* Rb2SnTeO6 (R3, no. 146): SevenNet-l3i5 (machine-learned potential) second-order elastic constant C44 19.35 GPa, Poisson's ratio (Voigt–Reuss–Hill average) 0.275, longitudinal acoustic velocity (polycrystalline average) 4.168 km/s, polycrystalline transverse sound velocity 2.323 km/s, elastic Debye temperature θD 296.2 K
* LaMnPb (P4/nmm, no. 129): SevenNet-0 (machine-learned potential) (remark: not the ground state) second-order elastic constant C44 11.09 GPa, Poisson's ratio (Voigt–Reuss–Hill average) 0.336, longitudinal acoustic velocity (polycrystalline average) 2.668 km/s, polycrystalline transverse sound velocity 1.325 km/s, elastic Debye temperature θD 147.1 K
* Ge3Si2C (I-4m2, no. 119): PET-MAD-S 1.6 (machine-learned potential) second-order elastic constant C44 75.66 GPa, Poisson's ratio (Voigt–Reuss–Hill average) 0.245, Vickers hardness (empirical model) 9.274 GPa, longitudinal acoustic velocity (polycrystalline average) 6.435 km/s, polycrystalline transverse sound velocity 3.738 km/s, elastic Debye temperature θD 471.1 K
* Ti6IrPd (I4/mmm, no. 139): PET-OMat-S (machine-learned potential) second-order elastic constant C44 88.56 GPa, Poisson's ratio (Voigt–Reuss–Hill average) 0.326, longitudinal acoustic velocity (polycrystalline average) 5.280 km/s, polycrystalline transverse sound velocity 2.685 km/s, elastic Debye temperature θD 354.5 K
* PdCu2In (P4/mmm, no. 123): MACE-MPA-0 (machine-learned potential) second-order elastic constant C44 65.05 GPa, Poisson's ratio (Voigt–Reuss–Hill average) 0.327, longitudinal acoustic velocity (polycrystalline average) 4.343 km/s, polycrystalline transverse sound velocity 2.204 km/s, elastic Debye temperature θD 297.8 K
* BaRuIrGe2 (I-4m2, no. 119): SevenNet-0 (machine-learned potential) second-order elastic constant C44 22.90 GPa, Poisson's ratio (Voigt–Reuss–Hill average) 0.320, longitudinal acoustic velocity (polycrystalline average) 3.239 km/s, polycrystalline transverse sound velocity 1.665 km/s, elastic Debye temperature θD 198.9 K
* BaAs2Te4 (R-3m, no. 166): rVV10 second-order elastic constant C44 32.42 GPa, Poisson's ratio (Voigt–Reuss–Hill average) 0.258, longitudinal acoustic velocity (polycrystalline average) 3.414 km/s, polycrystalline transverse sound velocity 1.950 km/s, elastic Debye temperature θD 200.6 K
* TaCu2Al (P4/mmm, no. 123): PET-OMat-S (machine-learned potential) second-order elastic constant C44 120.1 GPa, Poisson's ratio (Voigt–Reuss–Hill average) 0.314, longitudinal acoustic velocity (polycrystalline average) 4.889 km/s, polycrystalline transverse sound velocity 2.548 km/s, elastic Debye temperature θD 352.1 K
* CaRhGeSi2 (I4mm, no. 107): PET-OMat-S (machine-learned potential) second-order elastic constant C44 38.12 GPa, Poisson's ratio (Voigt–Reuss–Hill average) 0.376
* Sn3GeS2Se6 (P3m1): rVV10 second-order elastic constant C44 7.73 GPa, Poisson's ratio (Voigt–Reuss–Hill average) 0.309
* Ti5Pd3 (P4/mmm, no. 123): PET-OMat-S (machine-learned potential) second-order elastic constant C44 75.11 GPa, Poisson's ratio (Voigt–Reuss–Hill average) 0.341, longitudinal acoustic velocity (polycrystalline average) 5.286 km/s, polycrystalline transverse sound velocity 2.595 km/s, elastic Debye temperature θD 343.7 K
* Ca2PdSn (P4/mmm, no. 123): PET-OMAD-S (machine-learned potential) second-order elastic constant C44 32.40 GPa, Poisson's ratio (Voigt–Reuss–Hill average) 0.275, longitudinal acoustic velocity (polycrystalline average) 3.886 km/s, polycrystalline transverse sound velocity 2.165 km/s, elastic Debye temperature θD 249.7 K